DFT results

When YScC in No. 10 (uniaxially strained by +2.4% along [010], zero transverse strain) is calculated with HSE06 (remark: without LO-TO splitting), the highest phonon wavenumber at q = 0 (without LO–TO splitting) is 544 1/cm. We ran PBEsol on Zr8Pt2AgAu in No. 139 (under biaxial strain of -2.4% in the (100) plane, other dimensions fixed) (remark: without LO-TO splitting) and found that its highest phonon wavenumber at q = 0 (without LO–TO splitting) is 244 1/cm. When YSbO4 in P21/c is calculated with MACE-MPA-0 (machine-learned potential), the arithmetic mean of the Voigt and Reuss shear moduli is 73.22 GPa, the polycrystalline Young's modulus (Hill) is 188.7 GPa, the Poisson's ratio (Voigt–Reuss–Hill average) is 0.289, the vL (polycrystal) is 6.612 km/s, the polycrystalline shear wave velocity is 3.604 km/s and the Debye temperature (elastic) is 502.8 K. When Hf2TiN in No. 65 is calculated with PBEsol, the lowest q = 0 optical phonon frequency ν_opt (minus sign if imaginary) is 117.6 1/cm. When Li2TeBr6 in No. 148 is calculated with LDA, the bulk modulus B0 is 28 GPa. We ran r2SCAN+SOC on HgPb3Se3Te in R3m and found that its ΔHf is -0.4 eV atom⁻¹. We ran r2SCAN on Rb2NbSeBr3Cl2 in No. 42 and found that its average distance between each Br atom and its closest neighbour is 2.663 Å. We ran PBEsol on LaSc2NSe2 in No. 164 and found that its ΔHf is -1.7 eV atom⁻¹. We ran r2SCAN on Ta2HfNbC2 in No. 2 and found that its mean atomic volume is 14 Å3/atom. We ran PBEsol on TaW5 in No. 65 and found that its density of states within about 0.2 eV of the Fermi energy is 0.369 states/eV per atom, its arithmetic mean of the Voigt and Reuss shear moduli is 142.3 GPa, its polycrystalline Young's modulus (Hill) is 369.4 GPa, its Poisson's ratio (Voigt–Reuss–Hill average) is 0.298, its vL (polycrystal) is 5.087 km/s and its polycrystalline shear wave velocity is 2.730 km/s. We ran PBEsol on Ru2NiAl3 in P-3m1 (+3% biaxial strain in the (0001) plane) and found that its lowest q = 0 optical phonon frequency ν_opt (minus sign if imaginary) is 164.9 1/cm. When RuAu in No. 129 is calculated with AM05, the density of states within about 0.2 eV of the Fermi energy is 0.822 states/eV per atom and the average electron speed at the Fermi level is 4.092 10⁵ m/s. We ran WC on Ba4Te3O in Pm-3m and found that its orientationally averaged effective hole mass (harmonic average) is 1.188 m₀. We ran LC-ωPBE on ordered Bi2Te0.5Se2.5 in No. 8 and found that its computed smallest valence-to-conduction band gap at the same k-point is 4.471 eV. When In2AlN3 in No. 156 (under biaxial strain of -3% in the (0001) plane, other dimensions fixed) is calculated with HSE06, the computed bandgap is 1.4 eV. When RbSnGaF6 in P1 is calculated with WC (remark: doubtful: it includes the strain energy of another functional's geometry), the ΔHf is -2.6 eV atom⁻¹. We ran HSE06 on Al2In2NP2As in No. 6 (remark: doubtful: it includes the strain energy of another functional's geometry) and found that its enthalpy of mixing ΔH_mix from the Pm end members Al4NP2As and In4NP2As is -48.88 meV/atom. We ran LDA on Ge2BiAsTe5 in No. 8 (remark: doubtful: it includes the strain energy of another functional's geometry) and found that its ΔHf is 0.0 eV atom⁻¹. We ran revM11 on BaY2O4 in No. 227 (under biaxial strain of +0.75% in the (110) plane) and found that its computed smallest valence-to-conduction band gap at the same k-point is 10.29 eV. We ran PBEsol on Rb2SrSnTe4 in No. 121 and found that its computed bandgap is 1.0 eV. When Mg2ScAl in No. 123 is calculated with rVV10 (remark: without LO-TO splitting), the highest phonon wavenumber at q = 0 (without LO–TO splitting) is 290 1/cm. We ran BLYP+U on Lu2PdAg in No. 123 and found that its mean atomic volume is 23 Å3/atom. When ordered In0.25Al0.75P0.75As0.25 in No. 25 (P = 4.5 GPa) is calculated with MN15, the computed smallest valence-to-conduction band gap at the same k-point is 3.359 eV. When Ti2C in No. 58 (using the Sc2C cell parameters) is calculated with MS-B86bl, the density of states within about 0.2 eV of the Fermi energy is 0.890 states/eV per atom.